- interstitial O atom in the vicinity of the a-HfO₂/a-InGa₃Zn₂O₈ interface, 0.1 Å into the amorphous HfO2 from interface 2, bonded to 1 Hf + 2 O at charge +2, bonded to 2 Hf + 1 In at charge -2, Fermi level at the VBM of amorphous InGa3Zn2O8, against O2 molecules: HSE06 (remark: one site in one model; not checked against measurements) defect formation energy in charge state +2 -0.66 eV, defect formation energy in charge state +1 -0.05 eV, defect formation energy in charge state 0 0.62 eV, defect formation energy in charge state -1 2.89 eV